Computed values

[RPBE] L11 PtCu (R-3m), (01-12) surface: adsorption energy of S by RPBE = -1.25 eV